[r²SCAN] WN (space group P63/mmc), neutral W vacancy (site 2 of 2), 32-atom cell: density of states within about 0.4 eV of the Fermi level = 0.302 states/eV per atom
[GGA-PBE] (0001) ilmenite-type MnNiO3 surface, 4.6 Å thick film (remark: not the ground state; doubtful): net magnetic moment = 0.66 μB/atom
[PBE+D3(BJ)] trigonal GeSSe (space group P3m1), 2D sheet, 4-layer (remark: doubtful): work function = 5.51 eV
[PET-OMat-S (machine-learned potential)] hexagonal dipotassium disulfide (space group P-62m), neutral vacancy on the S sublattice (VS) (site 2 of 2), supercell of 36 atoms, under sulfur-rich conditions: formation energy = 1.08 eV
[DFT-LDA] 4H-Ge (space group P63/mmc), (0001) surface, 13.2 Å film, hydrogen-capped: ionization energy = 4.43 eV
[GGA-PBEsol] monoclinic GaLuO3 (space group Cm): mean distance from Lu to its 4 nearest neighbours = 2.119 Å
[GGA-PBEsol] (001) orthorhombic HfNbN2 surface (space group Pmmn), 5.3 Å thick film: computed band gap = 0.00 eV
[GGA-PBEsol] In, (111) film, about 9 Å thick, with Sb for the outermost In (remark: doubtful): density of states at the Fermi level = 0.391 states/eV per atom
[GGA-PBE] monoclinic Cd4Se3Te (space group Cm), Sb substitutional on Cd (SbCd) (site 1 of 4), with 6.25% antimony: lattice constant a = 16.59 Å, lattice constant b = 4.483 Å, lattice constant c = 7.766 Å, mean distance from the doped site to its 4 nearest neighbours = 2.908 Å, change in volume per atom = 1.794 %
[r²SCAN] cubic BST 50/50 (space group Fm-3m): formation energy = -3.45 eV/atom
[SevenNet-l3i5 (machine-learned potential)] (110) orthorhombic Mo2CoNi surface (space group Pmmm), 8.6 Å thick film: surface energy = 1.98 J/m2
[PET-OMat-S (machine-learned potential)] trigonal Sc5AlN6 (space group P31m): formation energy = -1.74 eV/atom